First-principles data

[PBEsol on HSE06 geometries] 4H-SiC [P63mc], Mg on Si's site next to P on C's site, 4H polytype, charge +2, spin 3/2, on the quasi-cubic site of C and the quasi-cubic site of Si, about C3v symmetry, nucleus: Mg with 4 C at 2.09 to 2.36 Å and 1 P at 2.39 Å, part of the defect, 2.09 Å from the atom with the most spin (remark: the isotropic part lacks core polarization): ²⁵Mg isotropic hyperfine coupling constant = -3.94 MHz, anisotropic ²⁵Mg hyperfine coupling constant b (A∥ = a + 2b) = 0.77 MHz
[r²SCAN on HSE06 geometries] rock-salt magnesium monoxide, Os_Mg defect, charge +2, spin 1, about D4h symmetry, nucleus: Mg with 6 O at 2.04 to 2.17 Å, 3.04 Å from the atom with the most spin, mean of 8 alike (remark: the isotropic part lacks core polarization): ²⁵Mg isotropic hyperfine coupling constant = -1.09 MHz, anisotropic ²⁵Mg hyperfine coupling constant b (A∥ = a + 2b) = -0.18 MHz